Q: What does r2SCAN give for a substitutional C impurity at the Al site neighboring a substitutional Ge impurity at the Al site (C_Al–Ge_Al) in corundum (Al2O3) (charge +2, C3 symmetry, atom: the defect's C, with 3 O as neighbours)?
A: The single-atom spring constant k_max along the stiffest direction with all other atoms clamped is 67.0 eV/Å², the on-site force constant along the intermediate principal axis (all other atoms fixed) is 66.6 eV/Å² and the smallest eigenvalue of the on-site force-constant matrix with all other atoms held fixed is 23.6 eV/Å².

Task: estimate the r2SCAN result for interstitial Hf (Hf_i) in monoclinic HfO2 (space group P21/c, monoclinic) (charge state +2).
Answer: net Bader charge of one oxygen atom located 4.0 Å from the centre of the defect -1.29 e and net Bader charge of one hafnium atom located 4.2 Å from the centre of the defect 2.66 e

Task: estimate the ωB97M-V//r2SCAN+rVV10 result for HfCp2Cl2 adsorbed on hydroxylated monoclinic ZrO2(-111), with 4.5 bridging OH per nm² (coverage 0.75 per nm², reacted: split into HfC10H10Cl (on O) and Cl (on Zr), 1 Hf-Cl bond opened) (remark: not checked against measurements; other products may be lower).
Answer: reactive adsorption energy E_ads vs. gas-phase adsorbate (more negative = stronger binding) -1.96 eV

Q: What does RPBE//r2SCAN+rVV10 give for the reaction BH3(g) → BH2* + H* (dissociative adsorption; BH2 goes to the Ge atom and H to the Si atom) at two bonded surface atoms (bare Si and bare Ge) on otherwise H-terminated Si(110) (lateral cell area of 1.25 nm²) (remark: r2SCAN+rVV10 missed its lab check on barriers)?
A: The barrier height referenced to the adsorbed state is 0.10 eV, the apparent activation energy (TS relative to the separated reactants) is -0.93 eV and the barrier for the reverse reaction is 0.30 eV.

Q: What does HSE06 on r2SCAN+rVV10 geometries give for the 180° DW on (100) in tetragonal BaTiO3 (ε11 = ε22 = -1.5%, P ∥ x3) (remark: not checked against measurements)?
A: The calculated band gap (of a single domain, on the supercell's k-mesh) is 3.4 eV, the calculated band gap (with the walls, on the supercell's k-mesh) is 3.4 eV, the valence-band offset relative to a single domain is 0.00 eV and the conduction band minimum relative to that of a single domain is -0.01 eV.

Q: What does r2SCAN+rVV10 give for rutile TiO2 with 1 Ti replaced by Al and 1 interstitial hydrogen in a supercell of 8 formula units (lowest-energy config. found, (110) film strained to match SnO2, s.g. P1, ideal rutile axes a ≤ b) (remark: not checked against measurements; the cell is polar, so this may be a frozen ferroelectric's response; undoped rutile TiO2 comes out much too soft; includes local shifts around the defects)?
A: The ionic polarization P_ion (nominal charges) is 17.2 μC/cm2.

Q: What does r2SCAN+rVV10 on rescaled r2SCAN geometries give for a He interstitial (He_i) in Mo (space group Im-3m, cubic) (in a 1 bar helium atmosphere, barring compound formation) (remark: not checked against measurements)?
A: The base-10 logarithm of the solid solubility of helium at 100 °C in atoms per matrix atom is -78.8, the base-10 logarithm of the solid solubility of helium at 400 °C in atoms per matrix atom is -46.1 and the base-10 logarithm of the solid solubility of helium at 800 °C in atoms per matrix atom is -30.9.

Q: What does HISS give for O vacancy near the amorphous HfO2/amorphous InGaZn4O7 interface (a-InGaZn4O7 side, 1.8 Å from interface 1, local coordination 1 Ga + 1 In + 2 Zn) (remark: one site in one model; one charge is only metastable; the glass itself may hold the carrier; not converged with the cell's size; a lower structure may be missing; the same calculation in HSE06 missed its lab check)?
A: The (+2/0) charge transition level above the a-InGaZn4O7 VBM is 3.75 eV.

Q: What does r2SCAN ΔSCF give for an In atom (neighbours O at 2.12, 2.12, 2.22, 2.23 and 2.41 Å; H at 1.78 Å; nearest metal Ga at 3.33 Å; 1.78 Å from the defect) at an O vacancy holding two H (charge 0; as two H on metals; the missing O was bonded to 3 In; nearest metals In at 2.0 Å, In at 2.2 Å, In at 2.3 Å, Ga at 3.0 Å and Zn at 3.1 Å) in amorphous In-Ga-Zn-O (In:Ga:Zn = 4:2:3) (remark: not checked against measurements; a learned potential made the glass)?
A: The ΔBE(In 3d) relative to the In mean in the defect-free film is 0.01 eV.

Task: estimate the transition-state theory on optB88-vdW//r2SCAN+rVV10 result for the reaction HfCp(NMe2)3 → C11H22HfN3* + H* (by C-H scission; HfCp(NMe2)3 = (cyclopentadienyl)tris(dimethylamido)hafnium) at a full inhibitor layer of iodoethane (bound by EtI → C2H4* + I* + ½ H2; 2.7 per nm²) on bare tungsten(110) (at a gas pressure of 10 Pa, in a 1.48 nm² simulation cell) (remark: not checked against measurements; an unconfirmed saddle; the inhibitors move aside, over an unknown barrier; with estimated vibrations).
Answer: Arrhenius activation energy at 250 °C, relative to the adsorbed state 0.64 eV, log10 of the rate constant from the adsorbed state in s⁻¹ at 250 °C 2.0 and log10 of the reaction probability per surface collision at 250 °C -9.3

Q: What does B3LYP-D4/C-PCM give for the first transition state in the aqueous cleavage of the Si-H bond of Si(OSiH3)3-H (a cluster model of silicon's native oxide) by water (3 further explicit waters, in pure water, associative path; at this point: Si-O forms and 2 H transfers)?
A: The distance between the central Si and the leaving H is 1.483 Å, the magnitude of the imaginary vibrational frequency is 388 cm-1, the incipient Si–O bond length is 1.804 Å and the entering group–reaction centre–leaving group angle is 85 °.

Q: What does BEEF-vdW on rev-vdW-DF2 geometries give for an ordered monolayer of the carboxylic acid C5H10O2 (R-COOH → RCOO* + ½ H2, R = butyl) on (110) face of bare tantalum (remark: not checked against measurements; a small difference, which magnifies errors; at one density or more, a carboxylate has bent over, and binds through its carbon too)?
A: The reaction energy per additional molecule as coverage goes from 3.72 to 4.35 nm⁻² (negative if favourable) is -4.4 eV and the reaction energy per additional molecule as coverage goes from 4.35 to 5.21 nm⁻² (negative if favourable) is -0.1 eV.